* cubic Co [Fm-3m, cubic], (001)-oriented surface, thickness t = 8.7 Å: vdW-DF-cx DOS near E_F (about ±0.2 eV) 1.213 states/eV per atom, near-E_F spin polarization -74.82 %, maximum local spin moment 1.819 μ_B
* tetragonal copper oxide (CuO) [P42/mmc, tetragonal]: DFT (PBE) DOS near E_F (about ±0.4 eV) 0.581 states/eV per atom
* tetragonal HfSnSi2O8 [I-4m2, tetragonal], neutral tin-on-silicon antisite defect (site 2 of 2), supercell of 36 atoms: DFT (PBE) calculated maximum bandgap in the neighbourhood of the Fermi energy 2.374 eV, calculated energy separation between the highest filled and lowest empty states 2.374 eV
* trigonal HgZnSeTe [P3m1, trigonal]: PBE+D3(BJ) average volume per atom 29.3 Å³ per atom
* In2GaN3 [P3m1], Cd substituting for In (site 4 of 4), 1 in 12: DFT (PBE) (remark: doubtful: it includes the strain energy of another functional's geometry) ΔE_sub 1.99 eV
* TaNbS2Te2, 2D sheet: DFT (PBE) lattice constant a 3.453 Å, unit cell dimension b 6.028 Å, average nearest-neighbor distance 2.572 Å, out-of-plane distance between the outermost atoms 4.019 Å, avg. distance from S to its 3 NNs 2.455 Å
* tungsten nitride (WN), (10-10)-oriented slab, with a thickness of about 8 Å: HSEsol (remark: doubtful: this k-mesh is coarse for a metal) electron work function 4.51 eV
* Nb, (001)-oriented slab, with a thickness of about 12 Å: DFT (PBE) lattice constant a 3.310 Å, average nearest-neighbor distance 2.802 Å, out-of-plane distance between the outermost atoms 9.547 Å